When RhAu8 (I4/mmm) (-1.5% uniaxial strain along [001]) is calculated with PET-OMat-S (machine-learned potential), the volume is 17.5 Å³ per atom.